Calculated properties

According to transition-state theory on r2SCAN+rVV10, tetrakis(dimethylamido)molybdenum adsorbed on a full inhibitor layer of (dimethylamino)trimethylsilane (bound by SiMe3(NMe2) + H* → SiC3H9* + C2H7N; 2.7 per nm²) on amorphous Al2O3 with 7.2 OH per nm² (1.11 nm² cell) (remark: not checked against measurements; one patch of a glass that a learned potential made; the slab has a lower form; with estimated vibrations) has a log10 k_des (k_des in s⁻¹) for desorption of the intact molecule at 150 °C of 12.1.

At the unimolecular rate theory on r2SCAN-D4//PBE0-D3(BJ) level, gaseous MoOBr2 (10 Pa in N₂ carrier gas at 100 Pa) (remark: the same calculation in ωB97M-V missed its lab check on main-group rates) shows a log10 of the upper limit to the total single-step unimolecular decomposition rate in s⁻¹ at 100 °C of -38.3, a log10 of the upper limit to the total single-step unimolecular decomposition rate in s⁻¹ at 200 °C of -27.6, a log10 of the upper limit to the total single-step unimolecular decomposition rate in s⁻¹ at 300 °C of -20.7 and a log10 of the upper limit to the total single-step unimolecular decomposition rate in s⁻¹ at 400 °C of -15.9.

According to r2SCAN-D4//ωB97X-D3(BJ), the gas-phase dissociative electron attachment e⁻ + V(O)Me → VMe + O⁻ (remark: not checked against measurements) has a thermochemical onset at 0 K of 5.09 eV.

At the PBEsol on rescaled r2SCAN geometries level, a pair of substitutional titanium (replacing aluminum) and interstitial hydrogen atoms in CuAl₂ (copper dialuminide) (I4/mcm) (θ-phase supercell with 96 lattice sites) (remark: not checked against measurements; the interaction reaches far, so further shells and periodic images may matter; only an order of magnitude, with no vibrational entropy) shows a log₁₀ Keq for the pairing reaction X + Y ⇌ XY at 100 °C (dilute limit, concentrations normalized per host atom) of 4.0 and a log₁₀ Keq for the pairing reaction X + Y ⇌ XY at 400 °C (dilute limit, concentrations normalized per host atom) of 2.7.

At the r2SCAN+rVV10 level, the reaction Si-N + H2S → Si-SH + H-N of one molecule with one Si-N bond in Si₃N₄ (amorphous) (one bond selected for low ETS, r = 1.78 Å, CN(attacked Si) = 4 N, CN(leaving N) = 3 Si, θ(Si–N–Si) = 108° and 112° relative to the bond) (remark: this method missed its lab check on reaction energies; a learned potential made the glass; other bonds change too; the molecule splits at another bond first; the attacked bond doesn't fully break) shows an overall reaction energy from the free gas molecule and guest-free glass to the product (negative if downhill) of 2.35 eV.

At the LAK on r2SCAN geometries level, an In atom (neighbours O at 2.09, 2.11, 2.12, 2.15 and 2.17 Å; nearest metal Zn at 3.07 Å; 3.59 Å from the defect) at interstitial H (charge +1; as a hydroxyl; nearest metals Zn at 2.3 Å, In at 2.6 Å, In at 2.6 Å, Zn at 2.6 Å and In at 3.0 Å) in amorphous 4:2:3 indium-gallium-zinc oxide (remark: such values missed their lab check, which had only other elements; a learned potential made the glass; the structure isn't a minimum in HSE06; includes a lasting rearrangement of the glass) shows a C_Q(¹¹⁵In) of -193 MHz and a ηQ of 0.73.

According to ωB97M-V//ωB97X-D3(BJ), gaseous (CF3)2CO (name: hexafluoroacetone) has a contribution of oxygen 2p atomic orbitals to the molecular orbital that loses an electron on vertical ionization of 60 %, a contribution of fluorine 2p atomic orbitals to the molecular orbital that loses an electron on vertical ionization of 17 %, a contribution of carbon 2p atomic orbitals to the molecular orbital that loses an electron on vertical ionization of 14 %, a contribution of carbon 2s atomic orbitals to the molecular orbital that loses an electron on vertical ionization of 6 % and an RMS radius of the orbital vacated by vertical ionization of 1.6 Å.

According to LAK on r2SCAN geometries, an O atom (bonded to 2 In, 1 Ga and 1 Zn; 3.18 Å from the defect) at an O vacancy holding two H (charge 0; as two H on metals; the missing O was bonded to 2 In and 2 Zn; nearest metals Zn at 2.1 Å, Zn at 2.2 Å, In at 2.2 Å, In at 2.5 Å and Zn at 3.5 Å) in amorphous 1:1:2 indium-gallium-zinc oxide (remark: such values missed their lab check; a learned potential made the glass) has a ¹⁷O quadrupole coupling constant (C_Q) of -1.56 MHz.

At the rev-vdW-DF2 level, CHNH on Ir(111) shows a Bader charge on the adsorbate (net) of -0.15 e, a change in work function due to adsorption of one adsorbate per 1.03 nm² of -0.85 eV and a highest adsorbate normal-mode frequency (harmonic approximation) of 3389 cm-1.

At the LAK on r2SCAN+rVV10 geometries level, phosphorus-doped 2H-MoTe₂ (P63/mmc) at a doping level of 5.4×10²⁰ atoms/cm³ (2.08% Te-site substitution) (layered bulk crystal, periodic neutral dopants, pristine r2SCAN+rVV10 cell, no SOC) (remark: not checked against measurements; its carriers are neither clearly free nor bound) shows a magnetic moment per impurity atom of 0.97 μB, an on-site magnetic moment of phosphorus of 0.15 μB and a contribution of P's neighbours to the magnetic moment of 0.26 μB.

According to scalar-relativistic MP2, the Cu + La system (two neutral atoms in free space) (energy: CM frame, scattering: classical, potential: repulsive part, state: lowest found) (remark: not checked against measurements; less sure, as one determinant describes the pair poorly) has a MTCS at 100 eV of 4.28 Å², a MTCS at 300 eV of 2.77 Å², a MTCS at 1000 eV of 1.59 Å² and a MTCS at 3000 eV of 0.847 Å².

At the r2SCAN level, an O atom (bonded to 2 In and 1 Ga; 3.06 Å from the defect) at interstitial H (charge +1; as a hydroxyl; nearest metals In at 2.6 Å, In at 2.6 Å, In at 2.9 Å, Ga at 3.1 Å and In at 3.1 Å) in amorphous InGaZnO4 of low density (5.24 g/cm³) (remark: not checked against measurements; a learned potential made the glass; without the cell's charged background, about 0.2 eV higher per unit of positive charge; with the core hole its sign may differ) shows an initial-state chemical shift of the O 1s binding energy from its mean in the defect-free film of 0.23 eV and an initial-state O 1s core-level binding energy shift relative to the same atom in the defect-free structure of 0.16 eV.